1. cubic CoW (space group Pm-3m, No. 221), with the lattice vectors of CoFe: HLE17 net spin moment 1.1 μB/atom
2. hexagonal Mo<sub>4</sub>GeC<sub>2</sub>Sb (space group P-6m2, No. 187): PET-OMAD-S (machine-learned potential) (remark: doubtful: the cell is unstable against strain in DFT) C11 264.0 GPa, C12 155.6 GPa, C13 163.2 GPa, C33 256.7 GPa, C44 -12.12 GPa
3. Na2ScCl5 (space group P4/mmm): PET-OMat-S (machine-learned potential) (remark: without LO-TO splitting) ω<sub>max</sub>(Γ) 360 cm⁻¹
4. rhombohedral Rh<sub>2</sub>Cu<sub>3</sub> (space group R-3m, No. 166), biaxial ε<sub>∥</sub> = +1%, (0001) plane: PBEsol lowest optical phonon frequency at Γ (imaginary shown as negative) 73.73 cm⁻¹